Calculated properties

Q: What does r²SCAN+rVV10 give for defect chalcopyrite ZnGa2Te4 (I-4)?
A: The formation energy is -0.45 eV/atom.

Task: estimate the r2SCAN result for Ir3As2P4 (P21/c).
Answer: formation energy -0.71 eV/atom

Q: What does r²SCAN+U+rVV10 give for LiMnRuBr6 (R3)?
A: The formation energy is -0.98 eV/atom.

Q: What does r²SCAN+U give for NaCoZr2F11 (C2/m)?
A: The formation energy is -3.60 eV/atom.

Task: estimate the r2SCAN result for CuIrS4 (copper iridium sulfide) (P2_1/c, monoclinic) (non-spin-polarized).
Answer: formation energy -0.34 eV/atom

Task: estimate the LDA result for KCu4AsSe (R3m, rhombohedral).
Answer: formation energy -0.21 eV/atom

Q: What does r²SCAN+D4 give for ZnPS3 (C2/m, monoclinic)?
A: The formation energy is -0.53 eV/atom.

Task: estimate the r²SCAN+rVV10 result for NaBe4O4 (sodium beryllium oxide) (P-6m2, hexagonal).
Answer: formation energy -2.42 eV/atom

Task: estimate the PBEsol result for La4Ga9Ge (lanthanum gallium germanide) (Amm2, orthorhombic).
Answer: formation energy -0.69 eV/atom

Task: estimate the r2SCAN result for PdPtAu2 intermetallic (R-3m, rhombohedral).
Answer: formation energy -0.02 eV/atom

Task: estimate the r2SCAN result for Cs2MgSi4 (I222).
Answer: formation energy 0.03 eV/atom

Q: What does r²SCAN+D4 give for β-TeI?
A: The formation energy is -0.09 eV/atom.
In experiments on TeI (α, P-1), the formation enthalpy is -7.91 kJ/mol (298.15 K, e.m.f.).